Computed values

compound  case  functional  remark  minimum migration barrier over directions, relative to the bulk value [eV]  migration barrier in the easiest direction minus the bulk's, plus the segregation energy [eV]
diffusion of the interstitial O along the coincidence interface of Pnma NiSi(010) with two sheets of graphene  graphene strained by 2.4% and 1% to fit a 4:21 surface-cell match at 12.6° rotation  RPBE+D4  the same calculation in r2SCAN missed its lab check; an idealized interface; some host atoms leave their sites in the lowest form  1.58  -2.21
diffusion of the Ti self-interstitial along the coincidence interface of C54 TiSi2(001) with Si-terminated 3C-SiC(111)  matched at 3:7 surface cells, rotated by 10.7°, SiC strained by 1.6% and 1%, with a the shortest axis and c the longest  RPBE  the same calculation in r2SCAN missed its lab check; an idealized interface; a path might leave an antisite behind  1.32  -0.64
diffusion of the pair of substitutional Ti and a vacancy on Al sites along the Σ3 (112)[1-10] symmetric tilt grain boundary in L12 Al3Sc  -  PBEsol  not checked against measurements; not relaxed in its magnetic state  1.06  -0.35